Q: What does GLLB-SC give for a sheet of HfZrS4 [P2/m] (3 layers) (remark: doubtful)?
A: The effective mass of electrons is 0.47 m₀.

Task: estimate the PBE result for N4 Si1 Sn1 Zn2 [#7].
Answer: effective mass of electrons 0.18 m₀

Q: What does PBEsol give for Cs3TlSn2Cl12 [P-4m2]?
A: The effective mass of electrons is 0.52 m₀.

Task: estimate the PBE+U result for Ge1 Hf1 O8 Si1 Ti1 [#119] (remark: doubtful).
Answer: effective mass of electrons 6.78 m₀

Q: What does SCAN give for Al1 B5 O1 [#12]?
A: The effective mass of electrons is 0.37 m₀.

Q: What does LDA give for Bi1 Sb1 Se2 Te1 [#160] (remark: doubtful: the gap is so narrow that the bands may be inverted)?
A: The effective mass of electrons is 0.11 m₀.

Task: estimate the PBEsol result for Cl2 Cs3 I2 K1 [#139].
Answer: effective mass of electrons 0.39 m₀

Q: What does r2SCAN give for HfZrO4 [I41/a]?
A: The effective mass of electrons is 0.86 m₀.

Task: estimate the r2SCAN result for Ge1 Hf5 N8 [#166].
Answer: effective mass of electrons 0.29 m₀

Q: What does r2SCAN give for Al2 Cd1 Se4 [#5]?
A: The effective mass of electrons is 0.21 m₀.

Task: estimate the LDA result for Ge2SSe [P21/m] (remark: doubtful).
Answer: effective mass of electrons 0.29 m₀

Task: estimate the PBEsol result for SrCaW2O8 [I-4] (remark: doubtful).
Answer: effective mass of electrons 2.98 m₀

Task: estimate the LDA result for Cl5 Cs4 Ge1 I7 Sn1 [#1].
Answer: effective mass of electrons 0.40 m₀

Q: What does PBE give for cubic double perovskite Sr2ScTaO6?
A: The effective mass of electrons is 0.57 m₀.

Task: estimate the PW91 result for Ge7Si3 [Imm2] (remark: doubtful).
Answer: effective mass of electrons 0.14 m₀

Task: estimate the r2SCAN+D3(BJ) result for a sheet of Bi1 Sb1 Te3 [#10] (2 layers).
Answer: effective mass of electrons 0.10 m₀

Task: estimate the PBE result for N2 O1 Ti2 [#36].
Answer: effective mass of electrons 0.94 m₀

Task: estimate the PBE+D3 result for CaBe2AsP [C2/m].
Answer: effective mass of electrons 0.45 m₀

Q: What does rev-vdW-DF2 give for O1 Sn1 [#31]?
A: The effective mass of electrons is 0.34 m₀.

Q: What does PBEsol give for Ge2 La1 O8 Ta1 [#119]?
A: The effective mass of electrons is 0.43 m₀.

Q: What does r2SCAN give for Hf2 O8 Si1 Sn1 [#44]?
A: The effective mass of electrons is 0.44 m₀.

Q: What does MS2 give for a sheet of B1 N1 [#187] (2 layers)?
A: The effective mass of electrons is 0.50 m₀.

Q: What does AM05 give for Cd3 Mg2 O6 Zn1 [#12]?
A: The effective mass of electrons is 0.17 m₀.

Task: estimate the PBEsol result for Cs4SnTeS3 [R3m].
Answer: effective mass of electrons 0.51 m₀